- monoclinic ZrO₂, complex formed by a Si dopant on a Zr site and an O interstitial, q = -1, S = 1/2, approximately C1 symmetry: PBEsol on HSE06 geometries (remark: this charge is never the stable one) summed spin population Σρ(O) 0.99 electrons, summed spin population Σρ(Si) 0.01 electrons, summed spin population Σρ(Zr) 0.00 electrons
- ZrSiO4 (space group I41/amd), vacancy of O next to a vacancy of Si, charge -1, spin 1/2, about C1 symmetry: PBEsol on HSE06 geometries (remark: this charge is never the stable one) summed spin population Σρ(O) 0.99 electrons, summed spin population Σρ(Si) 0.01 electrons, summed spin population Σρ(Zr) 0.00 electrons
- rutile SnO₂ (space group P4₂/mnm, No. 136), complex formed by a Zn dopant on a Sn site and an O vacancy, q = +1, S = 1/2, approximate Cs symmetry: DD-PBE0 on HSE06 geometries summed spin population Σρ(O) 1.02 electrons, summed spin population Σρ(Sn) -0.01 electrons, summed spin population Σρ(Zn) 0.00 electrons
- quartz (SiO₂) (space group P3₂21, No. 154), complex formed by a S dopant on an O site and a Sn dopant on a Si site, q = +3, S = 1/2, approximately C1 symmetry: PBEsol on HSE06 geometries summed spin population Σρ(O) 0.40 electrons, summed spin population Σρ(S) 0.59 electrons, summed spin population Σρ(Si) 0.01 electrons, summed spin population Σρ(Sn) 0.00 electrons
- cubic Y₂O₃ (space group Ia-3, No. 206), Zn dopant on an Y site, +2 charge state, spin-3/2, at the Y site with 6 O neighbors at an average distance of 2.28 Å, near-C3 symmetry: r2SCAN on HSE06 geometries (remark: a lower, rearranged state exists; the ground state is unsure) summed spin population Σρ(O) 3.08 electrons, summed spin population Σρ(Y) -0.07 electrons, summed spin population Σρ(Zn) 0.00 electrons
- ZnO, Pd dopant on a Zn site, q = -1, S = 1/2, approximate Cs symmetry: DD-PBE0 on HSE06 geometries summed spin population Σρ(O) 0.21 electrons, summed spin population Σρ(Pd) 0.76 electrons, summed spin population Σρ(Zn) 0.03 electrons
- rutile TiO₂, Os dopant on a Ti site, charge +1, spin 3/2, about D2h symmetry: HSE06 summed spin population Σρ(O) 0.86 electrons, summed spin population Σρ(Os) 2.03 electrons, summed spin population Σρ(Ti) 0.11 electrons